Computed values

MoTi2 in P-3m1 (on the lattice of W2Mo) was studied in PBEsol, where its intrinsic resistivity at 300 K equals 41.2 uOhm cm.